Simulation summary

Crystal & Space group & Theory & Result \\
\hline
LaPt4In & Cmmm & r²SCAN & volumetric mass density 14.60 g/cm3; mean distance to the closest neighbouring atom 2.783 Å; unit-cell parameter a 5.571 Å; unit cell dimension b 9.351 Å; unit-cell edge length c 4.515 Å; mean distance between the Pt site and its first-shell neighbors 2.878 Å \\
VBBiO & P4/nmm, tetragonal & SevenNet-0 (machine-learned potential) & average volume per atom 17.6 Å^3/atom \\